{"formula": "intermetallic DyZnTl", "sg": "P63/mmc", "xc": "r²SCAN", "C_abs/V of a small sphere in water (400–700 nm) [μm²/μm³]": 16, "C_abs/V of a small sphere in water (700–1350 nm) [μm²/μm³]": 5.5}
{"formula": "intermetallic MoRh2Zn2", "sg": "Cmmm", "xc": "r²SCAN", "C_abs/V of a small sphere in water (400–700 nm) [μm²/μm³]": 9.9, "C_abs/V of a small sphere in water (700–1350 nm) [μm²/μm³]": 3.4}
{"formula": "Sc2TiB6 (scandium titanium boride)", "sg": "P6/mmm", "xc": "r²SCAN", "C_abs/V of a small sphere in water (400–700 nm) [μm²/μm³]": 13, "C_abs/V of a small sphere in water (700–1350 nm) [μm²/μm³]": 12}
{"formula": "intermetallic Sc2MgCu2", "sg": "P4/mbm", "xc": "r²SCAN", "C_abs/V of a small sphere in water (400–700 nm) [μm²/μm³]": 25, "C_abs/V of a small sphere in water (700–1350 nm) [μm²/μm³]": 5.9}
{"formula": "Sr2PtGe2", "sg": "C2/m", "xc": "r²SCAN", "C_abs/V of a small sphere in water (400–700 nm) [μm²/μm³]": 22, "C_abs/V of a small sphere in water (700–1350 nm) [μm²/μm³]": 7.8}
{"formula": "AgAuTe (silver gold telluride)", "sg": "F-43m", "xc": "r²SCAN", "C_abs/V of a small sphere in water (400–700 nm) [μm²/μm³]": 9.1, "C_abs/V of a small sphere in water (700–1350 nm) [μm²/μm³]": 6.7}
{"formula": "intermetallic ZrRh2", "sg": "Pnma", "xc": "r²SCAN", "C_abs/V of a small sphere in water (400–700 nm) [μm²/μm³]": 11, "C_abs/V of a small sphere in water (700–1350 nm) [μm²/μm³]": 3.9}
{"formula": "intermetallic MgPd8Al2", "sg": "Immm", "xc": "r²SCAN", "C_abs/V of a small sphere in water (400–700 nm) [μm²/μm³]": 17, "C_abs/V of a small sphere in water (700–1350 nm) [μm²/μm³]": 5.1}
{"formula": "intermetallic TaTc", "sg": "Pm-3m", "xc": "r²SCAN", "C_abs/V of a small sphere in water (400–700 nm) [μm²/μm³]": 6.8, "C_abs/V of a small sphere in water (700–1350 nm) [μm²/μm³]": 2.7}
{"formula": "intermetallic Ti3FeCu2Al3", "sg": "P-62m", "xc": "r²SCAN", "C_abs/V of a small sphere in water (400–700 nm) [μm²/μm³]": 14, "C_abs/V of a small sphere in water (700–1350 nm) [μm²/μm³]": 3.4}
{"formula": "intermetallic Pt3Cu2", "sg": "R-3m", "xc": "r²SCAN", "C_abs/V of a small sphere in water (400–700 nm) [μm²/μm³]": 16, "C_abs/V of a small sphere in water (700–1350 nm) [μm²/μm³]": 2.9}
{"formula": "intermetallic CaYAg6", "sg": "Pm-3", "xc": "r²SCAN", "C_abs/V of a small sphere in water (400–700 nm) [μm²/μm³]": 19, "C_abs/V of a small sphere in water (700–1350 nm) [μm²/μm³]": 4.8}
{"formula": "intermetallic Cr2NiRu", "sg": "P4/mmm", "xc": "r²SCAN", "C_abs/V of a small sphere in water (400–700 nm) [μm²/μm³]": 8.4, "C_abs/V of a small sphere in water (700–1350 nm) [μm²/μm³]": 3.6}
{"formula": "CaHfSb2 (calcium hafnium antimonide)", "sg": "R-3m", "xc": "r2SCAN+rVV10", "C_abs/V of a small sphere in water (400–700 nm) [μm²/μm³]": 15, "C_abs/V of a small sphere in water (700–1350 nm) [μm²/μm³]": 4.6}
{"formula": "intermetallic Cu2Au4AlSn", "sg": "R-3m", "xc": "r²SCAN", "C_abs/V of a small sphere in water (400–700 nm) [μm²/μm³]": 16, "C_abs/V of a small sphere in water (700–1350 nm) [μm²/μm³]": 3.3}
{"formula": "La3YAu4", "sg": "P4/mmm", "xc": "r²SCAN", "C_abs/V of a small sphere in water (400–700 nm) [μm²/μm³]": 33, "C_abs/V of a small sphere in water (700–1350 nm) [μm²/μm³]": 6.8}